DFT results

- the gas-phase silylation VCl4 + SiH2Cl2 → V(SiHCl2)Cl3 + HCl: ωB97X-D3(BJ) V-Si distance (new bond in the first product) 2.42 Å, V-Si Mayer bond order (new bond in the first product) 0.90, Hirshfeld charge on the V in the first product 0.27 e, H-Cl distance (new bond in the second product) 1.28 Å, H-Cl Mayer bond order (new bond in the second product) 0.99